Simulation summary

compound  system  theory  remark  principal value of A(⁴⁷Ti) with the smallest magnitude [MHz]  principal value of A(⁴⁷Ti) with the second-largest magnitude [MHz]  ⁴⁷Ti hyperfine matrix eigenvalue with the largest absolute value [MHz]  a_iso^core(⁴⁷Ti) [MHz]
zircon-type hafnium orthosilicate  titanium replacing hafnium neighboring aluminum replacing silicon, charge 0, spin 1/2, about Cs symmetry, nucleus: Ti with 8 O at 1.93 to 2.31 Å, part of the defect, 2.12 Å from the atom with the most spin  HSE06  transition-metal guests' couplings missed their lab check  2.71  2.90  3.09  -1.26
4H-silicon carbide  titanium replacing silicon neighboring a silicon-on-carbon antisite defect, 4H polytype, charge +3, spin 1/2, on the quasi-cubic site of C and the quasi-cubic site of Si, about Cs symmetry, nucleus: Ti with 2 Si at 2.25 to 2.29 Å and 4 C at 2.33 to 2.63 Å, part of the defect and with the most spin  HSE06  transition-metal guests' couplings missed their lab check; the ground state is unsure; much of the isotropic part may be the PAW potential's error; the orbital term is left out, and may be large  1.56  13.2  32.7  29.9
anatase titania  nitrogen replacing oxygen neighboring aluminum replacing titanium, charge +1, spin 1/2, about Cs symmetry, nucleus: Ti with 6 O at 1.82 to 2.16 Å, 3.13 Å from the atom with the most spin  HSE06  -  0.98  1.08  1.36  0.03